Calculated properties

Formula	Case	Method	Remark	Result
surface-hydroxylated bixbyite-structured Y2O3(111) bearing 3.1 bridge-bonded OH per nm²	surface Y atom (bonded to 5 O, and to O of the adsorbate; 1.3 Å below the adsorbate-free surface's top heavy atom; one of 2 alike) beside the adsorbed product of the step O-H* + MoO2Cl2 → O-MoO2Cl* + HCl, areal coverage of 0.52 per square nanometer	r2SCAN+rVV10	the product may have lower forms	shortest Y–O bond 2.17 Å; maximum bond distance r_max(Y–O) 2.35 Å; yttrium–oxygen bond distance to the adsorbate 2.42 Å
(101)-oriented α-cristobalite SiO2 with a single-silanol surface concentration of 4.9 × 10¹⁴ cm⁻²	Y atom (in Cl3H2HfO2Y; bonded to 2 O, and to 4 O of the surface) of the adsorbed product of the step Y-O-H* + HfCl4 → Y-O-HfCl3* + HCl (earlier: YCp3 binds at O-H and loses Cp as CpH, then H2O replaces the grafted group's Cp with OH, releasing CpH (twice)), areal coverage of 0.61 per square nanometer	r2SCAN+rVV10	one OH had gained or lost an atom beforehand, which the equation doesn't show; the product may have lower forms	shortest Y–O bond 2.17 Å; maximum bond distance r_max(Y–O) 2.41 Å; closest Y–O contact distance to the surface 2.10 Å; max. Y-O bond length (adsorbate-substrate) 2.70 Å; height relative to the topmost heavy atom of the surface before adsorption 0.7 Å